Computed values

KMo₂TeF₅ (space group P4/mmm) by r2SCAN+U -> formation energy per atom -2.19 eV per atom
CoBe3 (space group P63/mmc) by r²SCAN -> formation energy per atom -0.18 eV per atom
YbIrGe (space group P4/nmm) by r²SCAN -> formation energy per atom -0.81 eV per atom
KTlPo (space group F4̄3m) by GGA-PBE -> formation energy per atom -0.55 eV per atom
RbAg4Cl5 (space group I-4) by HSE -> formation energy per atom -0.90 eV per atom
ferroelectric RDP (rubidium dihydrogen orthophosphate) by HSE -> formation energy per atom -1.91 eV per atom; vs experimental value: RbH2PO4 (I-42d): formation enthalpy -1569.7 kJ/mol, or -2.0336 eV/atom (298 K)
YHf2SbO8 (space group P1) by r²SCAN -> formation energy per atom -3.18 eV per atom
Bi₂CdMnO₆ (space group R3) by r2SCAN+rVV10 -> formation energy per atom -1.50 eV per atom
Cs₂AgAuS₂ (space group C2/m) by r2SCAN+rVV10 -> formation energy per atom -0.85 eV per atom
manganese monoarsenide (MnAs) (space group Pnma) by GGA-PBE -> formation energy per atom -0.24 eV per atom; vs experimental value: MnAs (P63/mmc): formation enthalpy -14 kcal/mol (298 K)
Li₄Mo₅F₁₉ (space group C2/m) by r2SCAN+U -> formation energy per atom -2.87 eV per atom
Fe3Si2Te6 (space group P-31c) by r²SCAN -> formation energy per atom -0.01 eV per atom
layered perovskite Na₂La₂Ti₃O₁₀ by r²SCAN -> formation energy per atom -3.27 eV per atom
PtTa₂S₆ (space group C2/m) by rev-vdW-DF2 -> formation energy per atom -0.93 eV per atom
KTbS₂ (space group R3̄m) by r2SCAN+rVV10 -> formation energy per atom -2.21 eV per atom
vacancy-ordered double perovskite Rb2SnBr6 (space group Fm-3m) by HSEsol -> formation energy per atom -1.33 eV per atom